DFT results

| Formula | Space group | Method | Calculated band-gap energy [eV] |
|---|---|---|---|
| CsMoSbO6 | Ima2, orthorhombic | r2SCAN | 2.87 |
| Fe(SO4)2 | C2/m | HSE06 | 1.71 |
| Rb3OsBr2F6 | P-3m1, trigonal | HSE06 | 2.82 |
| Y2Rh4ZnGa3 | P-4m2, tetragonal | r2SCAN | 0.00 |
| TlInNpCl6 | P42nm, tetragonal | r²SCAN+rVV10 | 1.16 |
| TlPd2Se3 | P-3m1, trigonal | HSE06 | 0.55 |
| Na5AlO4 | Pbca, orthorhombic | HSE06 | 4.17 |
| YCrPoO6 | P-31c, trigonal | HSE06 | 1.95 |